[r²SCAN] rhombohedral LaAu4AgGa2 (R-3m, no. 166): a-axis length = 4.448 Å, unit-cell edge length c = 28.11 Å, density ρ = 12.14 g/cm3, average distance from each atom to its closest neighbor = 2.775 Å, closest atom–atom distance = 2.699 Å
[GGA-PBEsol] triclinic SnGe5S3Te3 (P1, no. 1): a-axis length = 4.098 Å, unit-cell parameter b = 6.811 Å, unit-cell edge length c = 10.95 Å
[rVV10] Bi4Sb2S2Te7 (P1): a-axis length = 4.356 Å, unit-cell parameter b = 11.33 Å, unit-cell edge length c = 11.57 Å, density ρ = 6.736 g/cm3, average distance from each atom to its closest neighbor = 3.018 Å, average layer spacing d_avg = 10.14 Å
[r²SCAN] Ba5V5O14 (P-3m1), Br substituting for O (2-fold site), 1 in 14: a-axis length = 5.815 Å, unit-cell edge length c = 12.62 Å, mean nearest-neighbor distance d_NN of the dopant site = 2.387 Å, change in average atomic volume = 6.391 %
[r²SCAN] tetragonal Ti4CrGa3 (I4/mmm, no. 139), tantalum at the titanium position, site fraction 1/16: a-axis length = 4.195 Å, unit-cell edge length c = 13.70 Å, average distance from the dopant site to its 14 nearest neighbors = 2.902 Å, change in average atomic volume = 0.380 %
[r²SCAN] Pd4Cu3As (I4/mmm), P substituting for As, 1 in 4: a-axis length = 4.380 Å, unit-cell edge length c = 11.31 Å, average distance from the dopant site to its 14 nearest neighbors = 2.738 Å, change in average atomic volume = -0.710 %
[r²SCAN] stannite-type CuMn2InSe4, chromium at the manganese position, site fraction 1/8: a-axis length = 5.845 Å, unit-cell edge length c = 11.54 Å, average distance from the dopant site to its 4 nearest neighbors = 2.514 Å, change in average atomic volume = -0.144 %
[r²SCAN] orthorhombic ordered In0.375Ga0.625P (Fmm2, no. 42): a-axis length = 7.928 Å, unit-cell parameter b = 7.931 Å, unit-cell edge length c = 22.54 Å
[r²SCAN] rhombohedral Ta4Nb2VC7 (R3m, no. 160), tin at the tantalum position (site 3 of 4), doped with 8.33% tin: a-axis length = 3.146 Å, unit-cell edge length c = 53.66 Å, average distance from the dopant site to its 6 nearest neighbors = 2.257 Å, change in average atomic volume = 0.864 %
[r²SCAN] Rb2CuVS4 (Fddd), Mo substituting for V, 1 in 4: a-axis length = 5.441 Å, unit-cell parameter b = 13.51 Å, unit-cell edge length c = 23.62 Å, average distance from the dopant site to its 4 nearest neighbors = 2.255 Å, change in average atomic volume = 0.911 %
[r²SCAN+D3(BJ)] monoclinic Ta4MoSSe9 (Cm, no. 8): a-axis length = 5.899 Å, unit-cell parameter b = 3.406 Å, unit-cell edge length c = 32.04 Å
[r²SCAN] orthorhombic cadmium diphosphide, bromine at the phosphorus position (site 2 of 2), site fraction 1/16: a-axis length = 10.27 Å, unit-cell parameter b = 5.328 Å, unit-cell edge length c = 5.298 Å, average distance from the dopant site to its 2 nearest neighbors = 2.658 Å, change in average atomic volume = 3.262 %